Compound & Symmetry & Method & Remark & Result \\
\hline
TbCd3(10-10) slab & #194 & r2SCAN & - & surface energy 0.82 J/m2 \\
Ir4CuB3(001) slab & #47 & RPBE & on the Ir side of (001), nearest to Ir & barrier to splitting gaseous H2 in RPBE 0.15 eV; transition-state energy for splitting H2 in RPBE 0.15 eV; energy of H2's fragments side by side in RPBE -1.04 eV \\